Calculated properties

## CsKGe2As2 (space group P3m1)
DFT (PBEsol) results
onset of the high-absorption region (α ≥ 10/μm): 1.532 eV
reflectance at 589 nm: 36.93 %
RI at 589 nm: 3.772
extinction coefficient at 589 nm: 1.071
RI at 193 nm: 1.080
extinction coefficient at 193 nm: 1.930

## InAl7As7P (space group Cm, No. 8), at 4 GPa
PET-MAD-S 1.6 (machine-learned potential) results
mean atomic volume: 22.0 A^3/atom

## KAuCdS2 (space group P2/c)
hybrid DFT (HSE06) results
a-axis length: 6.982 Å
b-axis length: 5.585 Å
lattice parameter c: 7.158 Å
volumetric mass density: 5.062 g/cm^3
mean distance to the closest neighbouring atom: 2.553 Å
β angle of the conventional unit cell: 104.1 deg

## intermetallic Mg3LaY2Ag3 (space group Amm2, No. 38)
DFT (PBEsol) results
mean density of states in a window of roughly ±0.2 eV centred on E_F: 0.857 states/eV per atom

## intermetallic HfRhAgSn (space group F-43m, No. 216)
MACE-MPA-0 (machine-learned potential) results
wavenumber of the lowest-lying optical phonon at the Brillouin zone centre (negative if imaginary): 74.58 cm⁻¹

## Ba2Zn2Se3S (space group C2/m)
hybrid DFT (HSE06) results
mean atomic volume: 34.7 A^3/atom

## Sn4PbSiN2 (space group P2/m, No. 10)
HISS results
mean atomic volume: 19.5 A^3/atom

## C9H10As2 (space group P2_1, No. 4)
rVV10 results
polycrystalline shear modulus in the Voigt-Reuss-Hill approximation: 2.82 GPa
E_VRH: 7.73 GPa
polycrystalline Poisson's ratio ν (Hill average): 0.371

## C2H9N11O8 (space group C2/c, No. 15), at 2 GPa
DD-r2SCANH results
calculated band gap: 6.01 eV

## intermetallic NbVRu4Zn2 (space group P4/mmm, No. 123)
DFT (r2SCAN) results
mean atomic volume: 14.0 A^3/atom

## manganese germanium nitride (space group R-3m, No. 166)
DFT (r2SCAN) results
remark: not the ground state
a-axis length: 2.911 Å
lattice parameter c: 17.52 Å
volumetric mass density: 6.027 g/cm^3
mean distance to the closest neighbouring atom: 1.915 Å
experimental value: MnGeN2 (MgGeN2 type, orthorhombic, Pna21): density = 5.15 g/cm³ (hydrostatic displacement in CCl4)

## Hf3B2N (space group P-3m1, No. 164)
DFT (PBEsol) results
volumetric mass density: 12.33 g/cm^3
mean distance to the closest neighbouring atom: 2.325 Å
a-axis length: 3.291 Å
lattice parameter c: 8.199 Å
average nearest-neighbor distance at the 6-coordinate B site: 2.363 Å

## Mg3Sn3Se2Te4 (space group C2/m, No. 12), +3% uniaxial strain along [001]
B3LYP results
calculated band gap: 0.82 eV

## CaPdCl4 (calcium palladium chloride) (space group I4/mcm, No. 140)
DFT (r2SCAN) results
formation energy from the elements: -1.65 eV atom⁻¹

## Np3Se4 (neptunium selenide) (space group I-43d, No. 220), +2.4% uniaxial strain along [001]
DFT (PBEsol) results
net magnetization: 1.86 μB/atom

## intermetallic Mn3Co4Pb (space group P4/mmm, No. 123)
SOGGA results
formation energy from the elements: 0.18 eV atom⁻¹

## In2GaTe2S (space group P4mm, No. 99), at 3 GPa
r2SCAN+D3(BJ) results
mean atomic volume: 26.3 A^3/atom

## Ir8Ga (space group I4/mmm)
hybrid DFT (HSE06) results
remark: doubtful: it includes the strain energy of another functional's geometry
formation energy from the elements: -0.03 eV atom⁻¹

## C20H12Br2N4O4 (space group Cc)
HSE06+D3(BJ) results
calculated band gap: 2.29 eV

## intermetallic Ni3Ag2Cu2 (space group C2/m, No. 12), on the lattice of Pd3Ag2Cu2
hybrid DFT (HSE06) results
net magnetization: 0.43 μB/atom

## BiSbTe2Se2 (space group Cm)
DFT (PBEsol) results
remark: doubtful: the cell's symmetry or starting geometry may have kept it from a lower structure
a-axis length: 16.38 Å
b-axis length: 4.244 Å
lattice parameter c: 5.908 Å
volumetric mass density: 6.418 g/cm^3
mean distance to the closest neighbouring atom: 2.709 Å
smallest first-neighbour distance of selenium: 2.610 Å

## hexagonal diplatinum silicide
DFT (r2SCAN) results
mean density of states in a window of roughly ±0.2 eV centred on E_F: 0.199 states/eV per atom

## CaIrO3-type magnesium metasilicate, at 3 GPa
DFT-LDA results
calculated direct gap E_g,dir: 5.351 eV
experimental value: MgSiO3 (enstatite, Pbca) at ambient pressure: band gap = 8.8 eV (300 K, normal-incidence specular reflectance)

## RuCo4Si5 (space group Cmmm)
DFT (PBEsol) results
net magnetization: 0.17 μB/atom